PET-OMat-S (machine-learned potential) predicts that CdMnAsCl in R3m (+1% biaxial strain parallel to (10-10)) (remark: not the ground state) has an energy relative to the unstrained structure of 0.496 meV atom⁻¹ and an average in-plane normal stress (+ tensile, − compressive) of 0.307 GPa.

PBE+D3(BJ) predicts that BiVS4 in P2/m has an average distance from the S site to the atoms in its nearest-neighbour shell of 2.380 Å.

PBE predicts that In2PAs in P3m1 (remark: doubtful: the gap is so narrow that the bands may be inverted) has a m_h* (harmonic average over directions) of 0.068 mₑ.

r2SCAN gives Li5PS4Cl2 in Amm2 (+1% biaxial strain parallel to (001)) an a-axis lattice constant of 7.236 Å, a lattice constant b of 10.47 Å, a cell parameter along the c axis of 5.900 Å, a density of 1.967 g/cm3, a mean nearest-neighbour distance of 2.224 Å and a minimum distance from S to its nearest neighbors of 2.051 Å.